DFT results

Cs2Na10Pt13Cu10 in C2/m / r2SCAN meta-GGA / surface energy of the most stable facet and termination 0.02 J/m² / work function Φ for the most stable facet and termination 1.15 eV
Al2Ge5O13 in P-1, interstitial H / the study of a defect in DD-RSH-CAM (with r2SCAN+rVV10's lattice and size correction) / DD-RSH-CAM donor ionization energy of interstitial hydrogen (level below EC) 0.51 eV / defect acceptor level above the VBM (DD-RSH-CAM) 5.71 eV / deepest defect level from the nearest band edge (DD-RSH-CAM) 0.51 eV / formation energy of interstitial H⁺ with the Fermi level at the valence band maximum (DD-RSH-CAM, H2 gas reference) -3.01 eV
P3N3F6 in Pnma / r2SCAN meta-GGA / calculated energy gap 6.73 eV
LuPt(110) surface in Pm-3m, slab: large / r2SCAN meta-GGA / H adsorption energy (r2SCAN) -0.49 eV / adsorption energy of CO calculated with the r²SCAN functional -1.14 eV / difference in adsorption energy (H minus CO) at the r2SCAN level 0.65 eV
ZnTiN2 in Pna2_1 / HSE06 hybrid DFT / calculated smallest direct band-gap energy Eg,dir 3.97 eV
Hf3SiO8 in P-43m / r2SCAN meta-GGA / bulk modulus B 253 GPa
BaSnTeO6 in P312 / r2SCAN meta-GGA / bulk modulus B 94 GPa
BiGe7O15F(101) surface in P1 / r2SCAN meta-GGA (remark: perhaps lowered by a distortion) / E_surf 0.68 J/m²
LiYbYWO6 in P2_1 / r2SCAN meta-GGA / crystal density 7.95 g cm⁻³ / energy above the convex hull of competing phases 16 meV per atom / energy of cohesion 6.31 eV atom⁻¹
CaSn2Te3 in P4/mmm / r2SCAN meta-GGA / magnetization M 0.00 Bohr magnetons per atom
LiTlCa2O4(100) surface in I4/mmm, against: TiO2 / r2SCAN+rVV10 (remark: the crystal distorts in a learned potential) / ionization energy (IE) calculated with a semilocal XC functional 4.35 eV / electron affinity Eea calculated with a semilocal XC functional 3.25 eV
CdSiN2 in Pna2_1 / DD-r2SCANH with spin-orbit coupling / calculated energy gap 3.33 eV